Simulation summary

- cubic CaS (100)/tetragonal AgLaOS (102) heterointerface: r²SCAN+rVV10 with HSE06 band edges VBM of CaS relative to AgLaOS -0.657 eV, CBM of CaS relative to AgLaOS 0.345 eV
- Pm-3m BaZrO3(100) on C2/m Ga2O3(100): r²SCAN+rVV10 with HSE06 band edges VBM of BaZrO3 relative to Ga2O3 0.241 eV, CBM of BaZrO3 relative to Ga2O3 0.752 eV
- cubic BaF2 (111)/antifluorite Li2O (111) heterointerface: r²SCAN+rVV10 with HSE06 band edges VBM of BaF2 relative to Li2O -4.10 eV, CBM of BaF2 relative to Li2O -1.93 eV
- cubic CdF2 (110)/tetragonal PbTiO3 (100) heterointerface: r²SCAN+rVV10 with HSE06 band edges VBM of CdF2 relative to PbTiO3 -3.02 eV, CBM of CdF2 relative to PbTiO3 -0.657 eV